## In3BP4 (Imm2, No. 44)
PBEsol results
calculated band gap: 0.00 eV

## Mo3Pd (Pm-3n, No. 223)
SevenNet-0 (machine-learned potential) results
isotropic shear modulus μ (Hill approximation): 50.18 GPa
Young's modulus (Voigt–Reuss–Hill average): 141.3 GPa
single-crystal elastic constant C11: 440.6 GPa
single-crystal elastic constant C12: 164.6 GPa
single-crystal elastic constant C44: 21.39 GPa
Poisson's ratio (Voigt–Reuss–Hill average): 0.408

## alpha-LiNbWO6
GW (G0W0 from r2SCAN) results
onset of the high-absorption region (α ≥ 10/μm): 4.623 eV
optical reflectivity at a wavelength of 589 nm: 15.61 %
refractive index at a wavelength of 589 nm: 2.306
extinction coefficient at 589 nm: 0.000
refractive index at a wavelength of 193 nm: 2.254
extinction coefficient at 193 nm: 1.568

## Ni2FeTaO6 (R3, No. 146)
r2SCAN results
max. atomic spin moment ms: 3.958 μ_B

## In2Al2P3Sb (R3m, No. 160)
PBEsol results
V/N: 24.8 Å³/atom

## CaNi4Sb2 (R-3m)
MS1 results
density of states N(E) averaged over approximately EF ± 0.2 eV: 0.530 states/eV per atom

## LiCu2AgZrSe4 (P-42m), +4.5% shear strain between [001] and [100]
DD-RSH-CAM results
calculated band gap: 2.98 eV

## Pb4Zn2Se5Te (P3m1, No. 156)
r2SCAN results
V/N: 33.4 Å³/atom

## Ti3VC2N2 (R-3m)
r2SCAN results
V/N: 9.5 Å³/atom

## Sr6AlGaO2 (I4/mmm)
PBEsol results
V/N: 26.4 Å³/atom

## N (C2221)
r2SCAN+D3(BJ) results
optical transition energy (median): 12.07 eV

## Hf3ZrC2S2 (P-3m1)
PET-OMat-S (machine-learned potential) results
ΔHf: -1.38 eV atom⁻¹